Computed values

| formula | space group | case | theory | remark | result |
|---|---|---|---|---|---|
| Pt4AgCu5 | Pmmm | - | DFT (PBEsol) | - | bulk modulus B 200 GPa |
| Mg3CdSe4 | P-4m2 | - | SG4 | - | lowest zone-center optical phonon frequency (negative if imaginary) 43.62 cm⁻¹ |
| HfSnTe4 | I-4 | - | DFT (PBEsol) | - | elastic tensor component C44 9.35 GPa; Poisson's ratio νH in the Hill approximation 0.308; speed of sound (longitudinal, polycrystalline) 1.939 km s⁻¹; polycrystalline shear wave velocity 1.022 km s⁻¹; θD^el 102.9 K |
| TiMoCN | P4mm | - | SOGGA | - | heat of formation -0.82 eV/atom |
| Ca4Te3O | Pm-3m | - | r2SCAN meta-GGA | - | average electron effective mass 0.37 m_0 |
| Ag2PtCuAl2 | C2 | - | r²SCAN+rVV10 | - | heat of formation -0.30 eV/atom |
| Y2InCu3O6 | C2/m | - | DFT (PBEsol) | without LO-TO splitting | maximum zone-center phonon frequency (no LO-TO splitting) 665 cm⁻¹ |
| La3YTeSe3At4 | Cm | - | PET-MAD-S 1.6+D3(BJ) (machine-learned potential) | - | heat of formation -1.86 eV/atom |
| AcSCl | F-43m | - | HSE12 | - | calculated VBM–CBM gap 5.09 eV |
| ZrNi4Zn | F-43m | - | HSE12+SOC | - | calculated VBM–CBM gap 0.00 eV |
| Sr2SBr2 | R-3m | - | HSE06+D3 | - | calculated Eg^dir 5.161 eV |
| CaAuLi | Imm2 | P = 4.5 GPa | r2SCAN meta-GGA | without LO-TO splitting | maximum zone-center phonon frequency (no LO-TO splitting) 405 cm⁻¹ |